crystal  space group  system  expt.  functional  remark  result
(001) potassium iodide surface  Fm-3m, No. 225  7.0 Å film  surface energy 0.139 J/m² ((001) face, extrapolated to 0 K, cleavage or contact angle)  PBEsol  -  specific surface energy 0.09 J/m²
(010) MoW$_2$ surface  Fmmm, No. 69  11.1 Å film  -  PBE  doubtful: it includes the strain energy of another functional's geometry  specific surface energy 3.12 J/m²
PtSTe  P-3m1, No. 164  Cl incorporated on the Te sublattice ($\mathrm{Cl_{Te}}$), 1 in 8  -  r2SCAN+D3(BJ)  -  substitutional energy -0.30 eV
(110) AlNiRuTa surface  P4mm, No. 99  4.2 Å film  -  PBEsol  -  computed E$_{gap}$ 0.00 eV
manganese monoxide  -  film, in (001) orientation,, about 11 Å thick, with Fe for the outermost Mn  -  PBEsol  -  mean nearest-neighbour (NN) spacing 2.072 Å; distance between the outermost atomic planes 8.536 Å; d$_{NN}$ between a substituted site and the rest of the film 2.111 Å
(10-10) zirconium mononitride surface  P6$_3$/mmc, No. 194  8.2 Å film  -  PBEsol  -  mean nearest-neighbour (NN) spacing 2.232 Å; slab thickness d between the centres of the outermost atoms 6.707 Å; smallest interatomic separation 2.170 Å
Bi2O2Te  I4/mmm  -  -  r²SCAN  -  formation energy from the elements -0.95 eV/atom
(110) Hg$_2$K surface  Imma, No. 74  4.3 Å film  -  r²SCAN  -  mean nearest-neighbour (NN) spacing 3.237 Å; slab thickness d between the centres of the outermost atoms 3.396 Å; smallest interatomic separation 3.090 Å
(110) PdCoFe$_2$ surface  P4/mmm, No. 123  3.9 Å film  -  LDA  -  net magnetic moment μ 1.99 Bohr magnetons per atom
Sn$_2$Cu$_3$Au$_3$  Amm2, No. 38  neutral H interstitial ($\mathrm{H_{i}}$), 32-atom cell  -  LDA  -  DOS within ~0.4 eV of E$_F$ 0.279 states/eV per atom
(110) zincblende gallium(III) nitride surface  -  6.4 Å film  GaN (P63mc): electron affinity 4 eV  PBEsol  -  EA 4.20 eV
(11-20) InAlN$_2$ surface  R-3m, No. 166  6.1 Å film  -  PBE  -  specific surface energy 1.46 J/m²